Calculated properties

With r2SCAN, we obtain for a neutral Sn-on-Cu antisite in AuCuIn2Sn4 (P3m1) (32-atom cell, from the pure elements) an E_f of 0.7 eV.
Calculations on a neutral Ti-on-Na antisite defect in sodium hexatitanate (C2/m) (relative to the pure elements, supercell of 42 atoms) with SevenNet-0 (machine-learned potential) yield an E_f of 1.4 eV.